Simulation summary

Q: What does DFT-r2SCAN give for NbIr (space group Pmma) (remark: not checked against measurements; the phonons aren't converged; the lattice has imaginary phonons at 295 K in one or more functionals)?
A: The a-axis ρ₀λ figure of merit in the constant-mean-free-path approximation is 10.8 ×10⁻¹⁶ Ω m², the ρ₀λ product along b (constant mean free path approximation) is 6.63 ×10⁻¹⁶ Ω m², the product of bulk resistivity and electron mean free path for current along c, with constant mean free path is 8.53 ×10⁻¹⁶ Ω m² and the directionally averaged resistivity–mean free path product, constant-λ approximation is 8.33 ×10⁻¹⁶ Ω m².

Q: What does DFT-PBEsol give for LuNiC2 (space group Amm2) (remark: not checked against measurements; the phonons aren't converged; the lattice has imaginary phonons at 295 K in one or more functionals)?
A: The a-axis ρ₀λ figure of merit in the constant-mean-free-path approximation is 9.97 ×10⁻¹⁶ Ω m², the ρ₀λ product along b (constant mean free path approximation) is 37.3 ×10⁻¹⁶ Ω m², the product of bulk resistivity and electron mean free path for current along c, with constant mean free path is 52.4 ×10⁻¹⁶ Ω m² and the directionally averaged resistivity–mean free path product, constant-λ approximation is 20.5 ×10⁻¹⁶ Ω m².